DFT results

FeGa5Sc (space group P4/mmm, #123) | r2SCAN | shear elastic modulus 55.4 GPa | Young modulus 138 GPa | Poisson ratio (ν) 0.25 | D_calc 6.58 g/cm3 | inverse volume compressibility 91.6 GPa | universal anisotropy index A^U 0.31